Simulation summary

Within ωB97M-V/SMD//B3LYP-D4, aqueous-phase oxidation of the silicon–hydrogen bond in Si(OH)F₂-H by peroxyacetic acid (3 further explicit waters, etchant at 1 mol/L, multistep oxidation) (remark: this method missed its lab check; probably too high, as this functional overestimates saddles with a long O-O bond) is found to have a gas-phase electronic contribution to the activation free energy at 25 °C of 64.7 kJ/mol, an implicit-solvent correction to the activation free energy at 25 °C of -33.1 kJ/mol, a ZPE contribution to ΔG‡ at 25 °C of 2.7 kJ/mol, a thermal enthalpy contribution to ΔG‡ at 25 °C of 0.2 kJ/mol and a −TΔS contribution to ΔG‡ at 25 °C of 50.6 kJ/mol.
The reaction AlCl* + 2 F* → Al vacancy + AlF2Cl(g) at a top Al atom (originally bonded to 3 O and 3 F) on fluorinated α-Al2O3(0001), with 15.3 F per nm² (1.37 nm² cell) was studied in RPBE//r2SCAN+rVV10 (remark: not checked against measurements), where its energy required for desorption of the etch product equals 1.35 eV.
the Si adatom on CrB-structured CaSi(001) with mixed Ca–Si termination (ideal cut) was studied in PBEsol + transition-state theory with r2SCAN vibrations (remark: the same calculation in r2SCAN missed its lab check on pure metals' adatoms; this ideal face wouldn't be stable in equilibrium), where its log10 D_defect (cm²/s) at 300 °C, ∥ [100] equals -13.5.
the reaction Ru(EtCp)2(g) → Ru(s) + 19/2 C(s) + 9/2 CH4(g) was studied in rev-vdW-DF2 (remark: this method missed its lab check, putting depositions too far uphill), where its ΔE_elec of reaction equals -4.77 eV, its ΔG at 200 °C with each gas at 1 bar equals -7.06 eV, its ΔG at 300 °C with each gas at 1 bar equals -7.48 eV and its ΔG at 400 °C with each gas at 1 bar equals -7.89 eV.
Within HSE06 on r2SCAN geometries, an In atom (bonded to 6 O; 3.09 Å from the defect) at interstitial H (charge +1; as a hydroxyl; nearest metals Ga at 2.5 Å, Zn at 2.5 Å, Zn at 2.9 Å, In at 3.1 Å and In at 3.4 Å) in low-density a-InGaZnO₄ model with ρ = 5.24 g·cm⁻³ (remark: such values missed their lab check, which had only other elements; a learned potential made the glass; the sign means little, as η is near 1) is found to have an indium-115 quadrupolar coupling C_Q of -185 MHz.
Within transition-state theory on optB88-vdW//r2SCAN+rVV10, the reaction O-H* + Hf(NMe2)4 → O-Hf(NMe2)3* + HNMe2 (Hf(NMe2)4 = tetrakis(dimethylamido)hafnium) at a full inhibitor layer of ethanol (bound by EtOH + OH* → C2H5O* + H2O; 4.1 per nm²), less one molecule per cell, on a-TiO₂ with an OH site density of 4.1 sites/nm² (1.46 nm² cell, gas at 10 Pa) (remark: not checked against measurements; one patch of a glass that a learned potential made; with estimated vibrations) is found to have a log10 of the forward rate constant from the adsorbed state (s⁻¹) at 250 °C of 0.7.
strontium-doped Hf₀.₅Zr₀.₅O₂, monoclinic P21/c polymorph, 3.12% cation-site substitution, 1.56% of O sites vacant as compensation (stress-free, one quasi-random Zr16Hf15SrO63 cell) was studied in DFT-r2SCAN (remark: not checked against measurements), where its mean optical dielectric constant equals 4.65.
Within ωB97M-V//ωB97X-D3(BJ), the reaction Mo(NH₂)₄⁺(g) → Mo(NH₂)₃⁺(g) + NH₂(g) (remark: not checked against measurements) is found to have a reaction energy for dissociation at 0 K of 3.79 eV.
an intermediate of the gas-phase ligand exchange MoH2Cp2 + AlH3 → MoH3Cp + AlH2Cp (singlet, with both the old and the new bonds) was studied in ωB97M-V//ωB97X-D3(BJ) (remark: not checked against measurements), where its enthalpy minus the summed enthalpies of the isolated reactants, all at 298 K equals 11.8 kJ/mol.
Within r2SCAN+rVV10//rev-vdW-DF2, Al(CH2CHCH2)(N(CH3)2)2 adsorbed on Al/Ir-terminated IrAl(110) (remark: the same calculation in rev-vdW-DF2 missed its lab check) is found to have an adsorption energy E_ads (negative = bound) of -3.92 eV and an E_form using solid Al and CH₄, NH₃ and H₂ gases as references of 3.65 eV.
Within r2SCAN+rVV10, CoCp2 adsorbed on a free monolayer of h-BN (coverage 0.74 per nm², intact) is found to have a net QTAIM charge of the adsorbate of 0.02 e, a vacuum-level change caused by the adsorbate of -0.08 eV and an adsorbate spin magnetic moment from Hirshfeld partitioning (absolute value) of 0.97 μ_B.
An O vacancy in rutile GeO₂ [P4₂/mnm] (charge +1, spin 1/2, about C2v symmetry, nucleus: O with 3 Ge at 1.88 to 1.91 Å, 1.88 Å from the atom with the most spin, mean of 2 alike) was studied in DFT-HSE06 (remark: this charge is never the stable one), where its isotropic part of the ¹⁷O hyperfine tensor equals -24.7 MHz, its A_dip(¹⁷O) (A∥ = A_iso + 2A_dip) equals -3.72 MHz, its ¹⁷O quadrupole coupling constant equals 8.37 MHz, its EFG asymmetry (Vxx − Vyy)/Vzz equals 0.05, its net unpaired spin inside the atomic Voronoi polyhedron equals 0.024 electrons and its s-orbital spin population in the atom's PAW sphere equals 0.003 electrons.
gaseous AsCl2(NHMe) (name: dichloro(methylamino)arsine) was studied in ωB97M-V//ωB97X-D3(BJ) (remark: the ion is at best metastable), where its ΔE_relax (cation, neutral geometry → cation geometry) equals -0.77 eV.
a C dangling bond (backed by three Si, a C adatom over a second-layer C) with added H near the interface of SiO2 on the polar faces of 4H-SiC (model 2) (0.4 Å into the amorphous SiO2 from interface 1, the Si face, (0001), of 4H-SiC against SiO2) was studied in TASK (remark: one site in one model; one charge is only metastable; a lower structure may be missing; the defect moves or rebonds away from this site; the same calculation in HSE06 missed its lab check), where its ε(+1/0) − E_VBM, 4H-SiC equals -0.58 eV.
Mo₃Al₈ [C2/m] (0.2 at.% excess Mo, cell with β = 101°) was studied in PBEsol + dilute-defect thermodynamics (remark: the same calculation in r2SCAN missed its lab check on diffusion in compounds), where its effective diffusion activation energy, Al vacancy mechanism, c direction, 300 °C, including vacancy formation and migration equals 2.67 eV and its Ea,eff for Al_i-mediated diffusion along [001] at 300 °C (formation + migration) equals 5.54 eV.
Within transition-state theory on ωB97M-V//r2SCAN+rVV10, the reaction O-H* + SiMe3(NMe2) → O-SiMe3* + HNMe2 (SiMe3(NMe2) = (dimethylamino)trimethylsilane) on Si(100)-(2×1), with one OH and one H on each dimer, and every OH on the same side of the row (1.18 nm² cell, gas at 10 Pa) (remark: r2SCAN+rVV10 missed its lab check on sticking probabilities) is found to have an Arrhenius Ea of the reaction from the adsorbed state at 250 °C of 0.57 eV, a log10 of the forward rate constant from the adsorbed state (s⁻¹) at 250 °C of 5.9, a log10(k_rev/s⁻¹) at 250 °C of -0.7 and a log10 of the reaction probability at 250 °C of -5.3.
Within DD-RSH-CAM, a substitutional Sb impurity at the Mg site in sellaite (MgF₂) is found to have a d_min(Sb–Mg), q = -4 of 2.66 Å, an off-centre displacement of the Sb atom at charge -4 of 1.18 Å, a d_min(Sb–Mg), q = -5 of 2.76 Å and an off-centre displacement of the Sb atom at charge -5 of 1.77 Å.
Within r2SCAN+rVV10, one Cs atom on free-standing monolayer 1H-MoS2 with two neighbouring empty S columns (where it lands) (remark: this method missed its lab check) is found to have an absolute out-of-plane displacement from the sheet mid-plane of 3.73 Å.
Within r2SCAN+rVV10, polar orthorhombic (Pca21) HfO2 with Sr on 3.12% of the cation sites and compensating vacancies on 1.56% of the O sites (clamped to the polar phase's (001) plane at 0% biaxial strain, in its own lowest orientation, one quasi-random Hf31SrO63 cell) is found to have a cell volume divided by the number of cation sites of 33.36 Å^3 and an in-plane film stress, averaged over the two in-plane directions (tensile > 0) of 0.0 GPa.
A Zn atom (neighbours O at 1.92, 1.95, 1.99 and 2.12 Å; nearest metal Ga at 2.87 Å; 2.28 Å from the defect) at an O vacancy holding one H (charge 0; as H on metal; the missing O was bonded to 4 Zn; nearest metals Zn at 1.5 Å, Zn at 2.3 Å, Zn at 2.9 Å, Zn at 3.1 Å and Zn at 3.2 Å) in amorphous 1:1:4 indium-gallium-zinc oxide was studied in HSE06 on r2SCAN geometries (remark: not checked against measurements; a learned potential made the glass; it may ionize in a larger cell; the isotropic part lacks core polarization; this form is never the stable one in HSE06), where its ⁶⁷Zn isotropic hyperfine parameter A_iso equals 17.8 MHz, its principal ⁶⁷Zn hyperfine coupling constant of smallest magnitude equals 15.7 MHz, its ⁶⁷Zn HFC tensor principal value of intermediate magnitude equals 16.2 MHz and its principal ⁶⁷Zn HFCC (largest in magnitude) equals 21.5 MHz.
an isolated pair of neutral Si and Cd atoms (lowest electronic state found, relative to the separate atoms) was studied in scalar-relativistic ωB97M-V (remark: not checked against measurements), where its interatomic potential at 1.1 Å equals 68.25 eV, its interatomic potential at 1.2 Å equals 44.35 eV, its interatomic potential at 1.3 Å equals 29.36 eV, its interatomic potential at 1.4 Å equals 19.63 eV, its interatomic potential at 1.5 Å equals 13.12 eV and its interatomic potential at 1.6 Å equals 8.663 eV.
Ru (0001), bare (1.01 nm² cell) was studied in r2SCAN+rVV10, where its work function equals 5.15 eV.
An inhibitor layer of butylamine (bound by BuNH2 + OH* → C4H10N* + H2O) on amorphous HfO2 with 6.7 OH per nm² (1.19 nm² cell) was studied in r2SCAN+rVV10 (remark: this method missed its lab check on layers' densities and losses; one patch of a glass that a learned potential made; the full layer is unfavourable at 200 °C and 100 Pa), where its areal density at saturation (limit: no sites left, or further molecules bound more than 0.5 eV less strongly than the first) equals 4.2 molecules per nm².
the gas-phase reaction Ti(nPr)Cl3 → TiHCl3 + propene was studied in transition-state theory on CCSD(T)//PBE0-D3(BJ) (remark: not checked against measurements; the saddle lies below the separated products), where its lg(k∞/s⁻¹) at T = 200 °C equals -1.2, its lg(k∞/s⁻¹) at T = 300 °C equals 1.3 and its lg(k∞/s⁻¹) at T = 400 °C equals 3.1.